Calculated properties

learned potential, on a structure that it relaxed and DFT didn't predicts that Ga4Pt6La (20-21) [#187] has a ΔE_H* (MLFF energy and relaxation, not DFT-relaxed) of -0.67 eV, a MLIP adsorption energy of OH at the MLIP-relaxed geometry, without DFT relaxation of -0.79 eV and an adsorption energy difference (H minus OH) from a machine-learning interatomic potential at its own optimized geometry without DFT reoptimization of 0.12 eV.